Simulation summary

DFT-LDA predicts that GaBP₂ (Cm) (remark: doubtful: it includes the strain energy of another functional's geometry) has an E_mix (ref. GaP and BP, both P63mc) of 125.6 meV per atom.